Calculated properties

V5TiC4 (space group C2/m), (11-2)-oriented surface
functional: PBEsol
work function φ: 4.27 eV

BiAsSe3 (space group R3m)
functional: r²SCAN+rVV10
D_calc: 6.66 g/cm^3
energy relative to the most stable decomposition products: 53 meV/atom
cohesive energy (E_coh): 2.98 eV/atom

Sn4Co3 (space group C2/m)
functional: r2SCAN
volume per atom: 17.9 A^3/atom

Mg2HgCdSe4 (space group I-42m)
functional: HSE06
enthalpy of formation: -0.97 eV/atom